Crystal & Symmetry & Case & Theory & Remark & Result \\
\hline
bare TiN(100) versus amorphous SiO2 with 4.1 OH per nm² & - & initial uptake of HfCl4 after the inhibitor (dimethylamino)trimethylsilane (100 Pa; a layer with a one-molecule gap in each cell wherever it stays), precursor at 10 Pa & transition-state theory on r²SCAN+rVV10 (no better than guessing on published processes) & this method missed its lab check on sticking probabilities; first steps on ideal surfaces, not a film's selectivity; one patch of a glass that a learned potential made; the slab has a lower form; this approach missed its lab check on selectivity; uptake on SiO2 may be too high; uptake on TiN(100) may be too high & log10 of the uptake rate on TiN(100) over that on SiO2 (150 °C) 1.5; log10 of the uptake rate on TiN(100) over that on SiO2 (250 °C) 2.0 \\
amorphous In-Ga oxide (In:Ga = 1:5) & - & O atom (bonded to 2 Ga; to 3 Ga without the defect; 2.00 Å from the defect) at an O vacancy holding one H (charge -1; as H on metal; the missing O was bonded to 3 Ga; nearest metals Ga at 2.1 Å, Ga at 2.2 Å, Ga at 2.3 Å, Ga at 3.1 Å and Ga at 3.7 Å) & r2SCAN & not checked against measurements; a learned potential made the glass; metals trap two of the electrons, and in HSE06 such forms are almost never as stable as charge +1; includes a lasting rearrangement of the glass; without the cell's charged background, about 0.2 eV higher per unit of positive charge; with the core hole its sign may differ & initial-state O 1s binding-energy shift (relative to its element's mean in the defect-free film) -1.01 eV; initial-state O 1s binding-energy shift (relative to the same atom without the defect) -0.31 eV \\
a-InGaZnO$_4$ (cooling rate 3 K/ps) & - & Ga atom (neighbours O at 1.83, 1.86 and 1.86 Å; nearest metal Zn at 2.88 Å; 1.87 Å from the defect) with the most spin in its sphere at an O vacancy (charge +1; the missing O was bonded to 1 In, 1 Ga and 2 Zn; nearest metals Ga at 1.9 Å, Zn at 2.0 Å, Zn at 2.3 Å, In at 2.5 Å and Zn at 3.0 Å) & r2SCAN & not checked against measurements; a learned potential made the glass; this method's Ga and In couplings were 30 to 70% too small in two measured radicals; the isotropic part lacks core polarization; this form is never the stable one in HSE06 & isotropic ⁶⁹Ga hyperfine coupling 1343 MHz; principal ⁶⁹Ga hyperfine value (smallest in size) 1286 MHz; principal ⁶⁹Ga hyperfine value (middle in size) 1292 MHz; principal ⁶⁹Ga hyperfine value (largest in size) 1451 MHz \\
reaction SiH2Cl2* → SiH2Cl* + Cl* on Si-terminated CoSi2(111) precovered with 6.3 CH2CHCH2 per nm² & - & in-plane cell area 1.12 nm² & RPBE//rev-vdW-DF2 & the surface itself rearranges; the layer rearranges into a higher form than its reference, and a lower one may exist; the search may have missed a lower arrangement of the layer; only an estimate, as no saddle converged & reverse activation barrier from the separately adsorbed products 7.36 eV \\
missing oxygen atom in amorphous In-Ga-Zn oxide with In, Ga and Zn in the atomic ratio 1:1:4 & - & averaged across sites & HISS + transition-state theory with r²SCAN prefactors & a learned potential made the glass; not checked against measurements; in r2SCAN it would probably ionise first at most sites; a larger cell would probably lower r2SCAN's barrier at most sites & log10 of the lowest-barrier hop's rate per second (charge 0, the vacancy moves, at 100 °C) -15.5; log10 of the lowest-barrier hop's rate per second (charge 0, the vacancy moves, at 250 °C) -7.0; log10 of the lowest-barrier hop's rate per second (charge 0, the vacancy moves, at 400 °C) -2.3 \\
gas-phase dissociative electron attachment e⁻ + InMeF(dmp) → InMe(dmp)⁻ + F & - & dmp: 3-dimethylaminopropyl & B2GP-PLYP-D3(BJ)//ωB97X-D3(BJ) & not checked against measurements & thermochemical threshold energy at 0 K 4.62 eV \\
the gas-phase dissociation Ru(dmbd)(CO)3 → Ru(CO)3 + dmbd & - & dmbd: 2,3-dimethylbutadiene & r²SCAN-D4//ωB97X-D3(BJ) & not checked against measurements & bond dissociation energy at 0 K 2.84 eV \\
H-terminated Si(100)-(2×1), one H per dimer atom & - & etch step H(g) → H (on its neighbour Si), with the surface's Si-Si parted (the first reaction of H• near the Si-Si dimer bond of (*O)(*Si)(*SiH)SiH; O inserted in one of its back bonds), surface area of 1.18 nm² per cell & r²SCAN+rVV10 & not checked against measurements & reaction energy (from the separated reactants to the product) -0.96 eV \\
Cu–Pb pair (neutral atoms, isolated) & - & positive sign corresponds to δ+ on Pb, lowest electronic state obtained & scalar-relativistic r²SCAN & - & dipole moment (1.4 Å apart) 0.35 D; dipole moment (1.5 Å apart) 0.10 D; dipole moment (1.6 Å apart) 0.20 D; dipole moment (1.8 Å apart) -0.09 D; dipole moment (2 Å apart) -0.21 D; dipole moment (2.2 Å apart) -0.15 D \\
the gas-phase reaction Ru(EtCp)Et(CO)2 + SiH4 → Ru(EtCp)H(CO)2 + SiH3Et & - & - & ωB97M-V//PBE0-D3(BJ) & not checked against measurements & reaction enthalpy at 298 K -66.4 kJ/mol; Gibbs energy of reaction at 298 K and 1 bar -77 kJ/mol; Gibbs energy of reaction at 500 K and 1 bar -86 kJ/mol; Gibbs energy of reaction at 700 K and 1 bar -95 kJ/mol \\
NH$_3$-assisted hydrolysis of the Si–Si bond in the silicon cluster model Si(SiH$_3$)$_2$(OH)-SiH$_3$ in aqueous solution & - & 1 M etchant, 3 more waters treated explicitly, associative channel & PBE0-D3(BJ)/SMD//B3LYP-D4 & this method missed its lab check; the change with temperature is unreliable; rough, as its top isn't a saddle & log10 of the Eyring rate per bond in s⁻¹ (80 °C, 1 mol/L of etchant) -1.2 \\
N,N'-dimethylacetamidinate detachment step Al(N(CH$_3$)$_2$)2(Me-amd)(ad) → Al(N(CH$_3$)$_2$)2(ad) + Me-amd(ad) on the Al/Ir-terminated (110) facet of IrAl & - & Me-amd: N,N'-dimethylacetamidinate & harmonic transition-state theory on rev-vdW-DF2 & this method missed its lab check on barriers & log10 of the forward rate constant in s⁻¹ (200 °C) 7.5; log10 of the forward rate constant in s⁻¹ (300 °C) 8.5; log10 of the forward rate constant in s⁻¹ (400 °C) 9.3; log10 of the backward rate constant in s⁻¹ (300 °C, per site at unit coverages) 4.3; log10 of the reaction probability per collision from the gas (300 °C) 0.0 \\
the aqueous cleavage of the Si-Ge bond of Si(GeH3)3-GeH3 (a cluster model of SiGe) by F⁻ & - & 3 further explicit waters, etchant at 1 mol/L, associative path & PBE0-D3(BJ)/SMD//B3LYP-D4 & this method missed its lab check; the change with temperature is unreliable; ωB97M-V's barriers for Ge and SiGe are far above those from measured etch rates & log10 of the Eyring rate per bond in s⁻¹ (80 °C, 1 mol/L of etchant) -6.3 \\
SiH$_3$–NHSiH$_3$ + H$_3$PO$_4$ reaction in water (Si–N cleavage, cluster model of H-rich nitride or polysilazane) & - & 3 additional explicit H₂O, etchant at 1 mol L⁻¹, alternative pathway (associative) rather than the lowest found & ωB97M-V/SMD//B3LYP-D4 & this method missed its lab check; rough, as a constrained structure stands in for a saddle; ωB97M-V's Si-N barriers are far below those from measured etch rates & Gibbs energy barrier at 25 °C (largest rise from the reactants or any minimum reached first) 65.5 kJ/mol \\
freestanding (110)-oriented monoclinic HfO$_2$ (P21/c) thin film with a thickness of 8 cation layers & - & with 4 adsorbed H$_2$O per face in a 38 Å² surface unit cell & r²SCAN+rVV10 & not checked against measurements & energy relative to the bulk monoclinic (P21/c) phase and free H2O at 0 K -193.7 meV per cation \\
an O vacancy with added Cl near the interface of amorphous HfO2 on amorphous In3GaZn2O8 & - & 0.1 Å into the amorphous HfO2 from interface 1 & r2SCAN & one site in one model; a lower structure may be missing; not checked against measurements & binding energy (positive if bound) relative to a free Cl atom (Fermi level at the VBM of amorphous In3GaZn2O8) 0.89 eV; binding energy (positive if bound) relative to a free Cl atom (Fermi level at mid-gap of amorphous In3GaZn2O8) 1.48 eV; binding energy (positive if bound) relative to a free Cl atom (Fermi level at the CBM of amorphous In3GaZn2O8) 2.07 eV \\
BuNH2 adsorbed on α-cristobalite SiO2(101) with 4.9 single silanols per nm² & - & coverage 0.61 per nm², intact & RPBE-D3//r²SCAN+rVV10 & the same calculation in r2SCAN+rVV10 missed its lab check & adsorption energy (negative if bound) -0.99 eV \\
the reaction CH3CH2CH2CH3* → CH3CH2CH2CH2* + H* on Ru/Si-terminated CsCl-type RuSi(110) & - & - & rev-vdW-DF2 & - & C-H distance in the transition state (breaking bond) 1.77 Å; magnitude of the transition state's imaginary frequency (rigid slab) 562 cm-1; net Bader charge on the adsorbate in the transition state -0.22 e; zero-point correction to the forward barrier -0.12 eV \\
wurtzite GaN co-doped with Zn (8.33% of cation sites) and Zr (8.33% of cation sites) & - & (0001) film, in-plane biaxial strain -2%, a single quasi-random Ga$_{40}$Zn$_4$Zr$_4$N$_{48}$ configuration & r2SCAN & the same calculation in HSE06 missed its lab check & calculated band gap (counting any defect levels) 2.07 eV \\
beta-N$_4$Si$_3$ & - & Mg–O complex (MgSi–ON), charge 0, spin 1/2, on the N site with 3 Si at a mean 1.74 Å, about C1 symmetry, nucleus: O with 2 Si at 1.68 to 1.70 Å and 1 Mg at 1.96 Å, part of the defect, 3.2 Å from the atom with the most spin & HSE06 & - & isotropic ¹⁷O hyperfine coupling a 1.57 MHz; axial ¹⁷O hyperfine coupling b (A∥ = a + 2b) -0.23 MHz; quadrupole coupling eQVzz/h of ¹⁷O -5.32 MHz; field-gradient asymmetry η 0.51; net spin on the atom (in its Voronoi cell) -0.001 electrons \\
zinc blende GeSi & #216 & F–O complex (F$_{i}$–O$_{i}$), an ordered alloy, charge -1, Cs symmetry, atom: the defect's O, with 1 Si and 1 Ge as neighbours & r2SCAN & the defect has a further local mode, which wasn't calculated & on-site force constant (stiffest axis, with all other atoms held) 40.2 eV/Å²; on-site force constant (middle axis, with all other atoms held) 13.6 eV/Å²; on-site force constant (softest axis, with all other atoms held) 1.48 eV/Å² \\
C14 HfAl2 & P63/mmc & - & rev-vdW-DF2 & not checked against measurements & harmonic free energy of formation at 200 °C -0.408 eV/atom; harmonic free energy of formation at 300 °C -0.402 eV/atom; harmonic free energy of formation at 400 °C -0.396 eV/atom \\
titanium in place of an tantalum atom in amorphous TaN & - & arithmetic mean over sites & RPBE on r²SCAN geometries & not checked against measurements; a learned potential made the glass; sites were chosen for an easy hop of the host's atom & binding energy to a neighbouring Ta vacancy (positive if they attract) -0.06 eV; barrier to hop into a neighbouring Ta vacancy 1.00 eV; activation energy of the vacancy hop relative to Ta's own (barrier difference less binding) -0.45 eV \\
(110) face of rutile TiO$_2$ without adsorbates & - & top Ti atom (originally bonded to 5 O) carrying 1 hfac (the surface has 1 H on its O atoms), surface area of 1.15 nm² per cell & r²SCAN+rVV10 & sensitive to the slab's thickness & Bader charge of the Ti atom 2.38 e; total Bader charge of the ligands -0.69 e; outward displacement of the Ti atom 0.15 Å; length of the Ti atom's shortest bond to the surface 1.93 Å; number of the Ti atom's remaining bonds to the surface 5 \\